LDA gives Al4AsPSb2 (Fmm2) a hole conductivity effective mass (directional harmonic mean) of 0.353 m_0. mBJ predicts that Mg2SnGeN4 (Pc) (-1% biaxial strain in the (001) plane) has a hole conductivity effective mass (directional harmonic mean) of 0.711 m_0. WC predicts that tetragonal O$_{3}$W (P4/nmm) (shear strain of +4.5% between the [001] and [110] directions) (remark: doubtful) has a hole conductivity effective mass (directional harmonic mean) of 1.688 m_0. PBEsol+U predicts that Si3GeO8 (P2) has a hole conductivity effective mass (directional harmonic mean) of 1.054 m_0. PBEsol gives Ga2Al5As7 (C2) (+3% biaxial strain in the (100) plane) a hole conductivity effective mass (directional harmonic mean) of 0.159 m_0, a strain energy per atom of 14.16 meV/atom and an average in-plane stress (σ$_{xx}$ + σ$_{yy}$)/2 (tensile > 0) of 3.246 GPa. RPBE gives rhombohedral BaO$_{8}$P$_{2}$Sr$_{2}$ (R-3m) (+1.5% (0001) biaxial strain) a hole conductivity effective mass (directional harmonic mean) of 2.250 m_0. PBE predicts that orthorhombic ordered Ti$_{0.5}$Zr$_{0.5}$O$_{2}$ (Cmmm) (keeping the HfZrO$_{4}$ lattice) has a hole conductivity effective mass (directional harmonic mean) of 2.163 m_0. PBEsol gives monoclinic HgSe$_{6}$Zn$_{5}$ (Pm) (-1% (001) biaxial strain) a hole conductivity effective mass (directional harmonic mean) of 0.180 m_0, a strain energy per atom of 1.919 meV/atom and an average in-plane stress (σ$_{xx}$ + σ$_{yy}$)/2 (tensile > 0) of -1.216 GPa. SCAN gives monoclinic InN$_{6}$Sc$_{5}$ (C2/m) a hole conductivity effective mass (directional harmonic mean) of 0.480 m_0. PBEsol gives monoclinic Mg$_{4}$O$_{8}$SnZr (P2/m) (+4.5% (001) biaxial strain) (remark: doubtful) a hole conductivity effective mass (directional harmonic mean) of 1.083 m_0. LDA gives cubic perovskite HfS$_{3}$Sr a hole conductivity effective mass (directional harmonic mean) of 0.547 m_0. optB88-vdW gives hexagonal F$_{5}$P (P6$_{3}$/mmc) (remark: doubtful) a hole conductivity effective mass (directional harmonic mean) of 6.957 m_0. LDA predicts that monoclinic GeN$_{4}$SiZr (Pm) has a hole conductivity effective mass (directional harmonic mean) of 1.383 m_0. r2SCAN+rVV10 gives rhombohedral La$_{2}$O$_{6}$PbTi (R32) (P = 6 GPa) a hole conductivity effective mass (directional harmonic mean) of 1.823 m_0. PBEsol predicts that a sheet of Ge2SSe has a hole conductivity effective mass (directional harmonic mean) of 0.162 m_0. GLLB-SC gives tetragonal Br$_{2}$CdHgI$_{2}$ (P-4m2) (remark: doubtful) a hole conductivity effective mass (directional harmonic mean) of 0.726 m_0. rev-vdW-DF2 predicts that monoclinic S$_{4}$SiSn$_{2}$ (P2$_{1}$/c) (+4.5% axial strain along [010] at fixed cross-section) has a hole conductivity effective mass (directional harmonic mean) of 1.818 m_0, a strain energy per atom of 4.178 meV/atom and an applied uniaxial stress (σ > 0 for tension) of 1.232 GPa. PBEsol predicts that monoclinic AlAs$_{3}$Ga$_{2}$ (Cm) has a hole conductivity effective mass (directional harmonic mean) of 0.118 m_0 and a ΔE relative to the Imm2 configuration of -0.301 meV/atom. r2SCAN+D3(BJ) predicts that tetragonal ClHg (I4/mmm) (+2% (100) biaxial strain) (remark: doubtful) has a hole conductivity effective mass (directional harmonic mean) of 1.021 m_0. PBE predicts that monoclinic AsCo$_{2}$S$_{2}$Sb (P2$_{1}$) (-0.8% (001) biaxial strain) has a hole conductivity effective mass (directional harmonic mean) of 0.529 m_0, a strain energy per atom of 2.065 meV/atom and an average in-plane stress (σ$_{xx}$ + σ$_{yy}$)/2 (tensile > 0) of -2.566 GPa. PBEsol gives ilmenite-type CaO$_{3}$Sn (remark: doubtful) a hole conductivity effective mass (directional harmonic mean) of 2.149 m_0. r²SCAN gives tetragonal BaO$_{6}$PbSn$_{2}$ (P4/mmm) (remark: doubtful) a hole conductivity effective mass (directional harmonic mean) of 1.445 m_0. r²SCAN gives rhombohedral AsClInSc (R3m) (keeping the InGaAsCl lattice) (remark: doubtful) a hole conductivity effective mass (directional harmonic mean) of 2.374 m_0. PBE predicts that rhombohedral Li$_{2}$O$_{6}$TeZr (R3) (+1.6% (0001) biaxial strain) (remark: doubtful) has a hole conductivity effective mass (directional harmonic mean) of 2.249 m_0. r2SCAN+D3(BJ) gives ZrI4 (P2/c) (at 6 GPa) a hole conductivity effective mass (directional harmonic mean) of 0.417 m_0. LAK predicts that Cu2PbGeS4 (I-4) has a hole conductivity effective mass (directional harmonic mean) of 0.919 m_0. r²SCAN gives monoclinic ordered InTe$_{0.5}$Se$_{0.5}$ (Cm) (uniaxially strained by -2.4% along [100]) a hole conductivity effective mass (directional harmonic mean) of 0.202 m_0. LDA gives orthorhombic CrO$_{3}$ (Ama2) (uniaxially strained by +3% along [100]) (remark: doubtful) a hole conductivity effective mass (directional harmonic mean) of 2.053 m_0. PBE predicts that tetragonal Ba$_{2}$O$_{6}$TiZr (P4/mmm) ((001) plane strained biaxially by +2%, remaining dimensions unchanged) (remark: doubtful) has a hole conductivity effective mass (directional harmonic mean) of 1.351 m_0. SCAN predicts that LiAgTaNbO6 (R3) (remark: doubtful) has a hole conductivity effective mass (directional harmonic mean) of 1.942 m_0. PBEsol+D3 predicts that trigonal Al$_{6}$AsP$_{5}$ (P3m1) (P = 2 GPa) has a hole conductivity effective mass (directional harmonic mean) of 0.383 m_0. PBEsol predicts that a sheet of HfPtS2Se2 has a hole conductivity effective mass (directional harmonic mean) of 0.193 m_0.